r²SCAN predicts that Mg4NdCa2Ge4(011) (space group Immm) has a work function of 2.34 eV.